Simulation summary

Within r2SCAN, tetragonal AsCoCu in P4/nmm is found to have a formation enthalpy of -0.04 eV/atom. tetragonal GaNi3Pt4 in I4/mmm was studied in r2SCAN, where its formation enthalpy equals -0.29 eV/atom. tetragonal B2GaRh5Zn2 in P4/mbm was studied in r2SCAN, where its formation enthalpy equals -0.52 eV/atom. orthorhombic GaO6Tb3 in Cmc21 was studied in r2SCAN, where its formation enthalpy equals -3.46 eV/atom. hexagonal Ca3InN3 in P63/m was studied in r2SCAN, where its formation enthalpy equals -0.74 eV/atom. monoclinic CoGaRh6 in C2/m was studied in r2SCAN, where its formation enthalpy equals -0.17 eV/atom. Within r2SCAN+rVV10, trigonal S (sulfur) in P3121 is found to have a formation enthalpy of 0.04 eV/atom. When S (monoclinic, P21/c) is measured, the formation enthalpy is 0.297 kJ/mol (298 K, relative to orthorhombic sulfur). Within r2SCAN, orthorhombic Ag2Ca3Pd2 in Cmmm is found to have a formation enthalpy of -0.45 eV/atom.